{"formula": "adsorbed H2 on the aluminum-terminated (001) surface of θ-phase CuAl2 precovered by 9.6 chlorine atoms per square nanometer", "case": "1.46 nm² cell", "xc": "r2SCAN+rVV10//rev-vdW-DF2", "remark": "the same calculation in rev-vdW-DF2 missed its lab check on clean surfaces; the surface itself rearranges; the layer has a lower arrangement that the search missed; may include a further rebuilding of the surface", "adsorption energy (negative values indicate binding) [eV]": -0.08, "ΔE_ads relative to the clean surface (positive = weaker adsorption) [eV]": -0.04}
{"formula": "amorphous InGaZnO4 of low density (5.24 g/cm³)", "case": "O atom (bonded to 1 Ga and 2 Zn; 3.27 Å from the defect) at interstitial H (charge +1; as a hydroxyl; nearest metals Ga at 2.4 Å, Zn at 2.7 Å, Zn at 2.9 Å, Zn at 2.9 Å and Ga at 3.1 Å)", "xc": "DFT (r2SCAN)", "remark": "not checked against measurements; a learned potential made the glass; without the cell's charged background, about 0.2 eV higher per unit of positive charge; with the core hole its sign may differ", "O 1s binding energy shift in the initial-state approximation, relative to the O mean in the pristine film [eV]": 0.05, "initial-state O 1s core-level shift (CLS) from the same atom's binding energy in the pristine structure [eV]": -0.01}
{"formula": "a-SiO2 with OH coverage of 4.1 nm⁻²", "case": "N atom (in C7H18NSi, which has no bond to the surface; bonded to H, 2 C and Si; donating an H bond to O) of reacted trimethyl(pyrrolidino)silane (turned into C7H18NSi (with H from the slab, with no bond to the surface)), coverage 0.69 per nm²", "xc": "HSE06 ΔSCF on r2SCAN+rVV10 geometries", "remark": "its lab check passed, but had no case like this; one small patch, and a learned potential made the glass; the surface is metastable, as it has a lower form; other products may be lower", "BE(N 1s) relative to E_vac of the surface prior to adsorption (single-line experimental calibration) [eV]": 405.87}
{"formula": "amorphous Ga-Zn-O with Ga:Zn = 1:1", "case": "Zn atom (neighbours O at 1.92, 1.95 and 1.96 Å; H at 1.63 Å; nearest metal Zn at 2.99 Å; 1.63 Å from the defect) at an O vacancy holding two H (charge +2; as one H on metal and a hydroxyl; the missing O was bonded to 2 Ga and 1 Zn; nearest metals Ga at 1.7 Å, Ga at 2.1 Å, Zn at 2.2 Å, Zn at 3.3 Å and Zn at 3.5 Å)", "xc": "r2SCAN ΔSCF", "remark": "not checked against measurements; a learned potential made the glass; without the cell's charged background, about 0.2 eV higher per unit of positive charge", "Zn 2p core-level shift (CLS) from the mean Zn binding energy in the pristine film [eV]": 0.55}
{"formula": "cubic Y2O3", "sg": "Ia-3", "case": "complex of silicon at the yttrium position and the oxygen self-interstitial (Si_Y–O_i), charge +1, on the Y site with 6 O at 2.25 to 2.33 Å, atom: O with 1 O at 1.47 Å, 1 Si at 1.75 Å and 2 Y at 2.62 to 2.82 Å, part of the defect", "xc": "PBEsol ΔSCF on r2SCAN geometries", "remark": "such values missed their lab check; less sure, as charge may have moved towards the hole", "O 1s core-electron binding energy shift (ΔCEBE) relative to the pristine lattice [eV]": 3.61}
{"formula": "the gas-phase dissociation SnHEt3 → SnEt3 + H", "xc": "r2SCAN-D4//ωB97X-D3(BJ)", "remark": "not checked against measurements", "dissociation energy at 0 K [eV]": 3.07}
{"formula": "Si", "case": "complex of a nitrogen interstitial defect and an oxygen interstitial defect (N_i–O_i), charge +1, Cs symmetry, local vibrational mode: the 2nd highest of 6", "xc": "DFT (r2SCAN)", "proportion of the vibrational mode's kinetic energy localised on the nitrogen of the defect": 0.69, "fraction of the mode's kinetic energy on a Si atom 1.72 Å from the defect's N atom": 0.19, "fraction of the mode's kinetic energy on a Si atom 1.74 Å from the defect's N atom": 0.08, "proportion of the vibrational mode's kinetic energy localised on the oxygen of the defect": 0.03, "vibration angle of the defect's N atom from a ⟨100⟩ direction [deg]": 24}
{"formula": "gaseous GeCl(OH)⁻", "case": "doublet, anion of: chloro(hydroxo)germanium", "xc": "ωB97X-D3(BJ)", "zero-point energy [eV]": 0.367}
{"formula": "Pd(111) slab with a single P-for-Pd substitution at 4.5 Å depth", "xc": "r2SCAN+rVV10 on rescaled rev-vdW-DF2 geometries", "remark": "the same calculation in rev-vdW-DF2 missed its lab check on pure metals", "formation energy of substitutional P at the Pd site relative to PH3(g) − 3/2 H2(g) and Pd(s) [eV]": -1.20}
{"formula": "splitting of CH2OH* into co-products CH2* and OH* on the (111) face of platinum", "xc": "harmonic transition-state theory on optB88-vdW//rev-vdW-DF2", "remark": "the same calculation in rev-vdW-DF2 missed its lab check on barriers", "decadic logarithm of the forward rate coefficient in s⁻¹ at 200 °C": -0.4, "decadic logarithm of the forward rate coefficient in s⁻¹ at 300 °C": 2.0, "decadic logarithm of the forward rate coefficient in s⁻¹ at 400 °C": 3.8, "log10 of the reverse rate coefficient in s⁻¹ per surface site at 300 °C, for unit coverages of the reacting species": 8.0}
{"formula": "the gas-phase reaction Si(NHtBu)(NMe2)3 → Si(NH2)(NMe2)3 + Me2C=CH2", "xc": "PBE0-D3(BJ)", "remark": "not checked against measurements", "ΔH‡_298K for a single step [kJ/mol]": 285.9, "activation entropy ΔS‡ at T = 298 K and p = 1 bar for a single step [J/(mol K)]": 1}
{"formula": "Os", "sg": "P63/mmc", "case": "free-standing 0.48 nm diameter [10-10] nanowire, 6 atoms per repeat, 300 K, current along the wire", "xc": "RPBE on rescaled r2SCAN geometries", "remark": "not checked against measurements", "ballistic conductance [G₀]": 3.35, "ballistic conductance per unit area [×10¹⁵ S/m²]": 1.44, "specific ballistic conductance (G/A) divided by its bulk value": 1.29, "conductivity normalised by its bulk value at the same constant τ": 0.589, "majority-spin fraction of the ballistic conductance [%]": 59}
{"formula": "wurtzite AlN co-doped with Sr (4.17% of cation sites) and Hf (4.17% of cation sites)", "case": "stress-free, one quasi-random Al44Sr2Hf2N48 cell", "xc": "DFT (r2SCAN)", "remark": "the same calculation in r2SCAN+rVV10 missed its lab check", "ordinary component of the high-frequency dielectric tensor, E ⊥ c": 4.43, "electronic contribution-only relative permittivity ε∞,33, 3 ∥ c": 4.62}
{"formula": "hydroxylated α-Al2O3(0001) with 15.3 bridging OH/nm²", "case": "reaction O-H* + SiMe3Cl → O-SiMe3* + HCl (first ligand exchange), 1.37 nm² cell", "xc": "HSE06-D3(BJ)//r2SCAN+rVV10", "remark": "r2SCAN+rVV10 missed its lab check on barriers; a lower path may exist", "activation energy from the adsorbed state [eV]": 1.77, "ΔETS with reactants at infinite separation as reference [eV]": 1.15, "effective energy barrier including the desorption step (largest climb from any state to any later state) [eV]": 1.77}
{"formula": "solid Zr(C6H7N2)2(NMe2)2 (C6H7N2 has SMILES CN=c1cccc[n-]1)", "case": "molecular crystal, space group Fdd2, 2 formula units per primitive cell, hypothetical packing copied from the Ti analogue", "xc": "rev-vdW-DF2", "remark": "this method missed its lab check on differences between like compounds; this functional's sublimation energies depend on the pseudopotentials", "static-lattice sublimation energy [kJ/mol]": 129.1, "ΔH_sub(298 K) estimated as ΔE_static − 2RT [kJ/mol]": 124.1, "negative of the intermolecular contribution to the lattice energy (−U_inter) [kJ/mol]": 132.5, "intramolecular energy change on going from the crystal conformation to the relaxed gas-phase conformation [kJ/mol]": -3.4}
{"formula": "CoSi (cobalt silicide)", "sg": "P213", "case": "oxygen interstitial defect (O_i)", "xc": "DFT-PBEsol", "remark": "not checked against measurements; it's magnetic in only some functionals", "E_f − E_f,min for O sites, Co-rich limit bounded by zero native defect formation energy [eV]": 0.86, "E_f − E_f,min for O sites, Si-rich limit bounded by zero native defect formation energy [eV]": 1.75, "relative formation energy of O (most stable site = 0) at chemical potentials midway between the two limits [eV]": 0.73}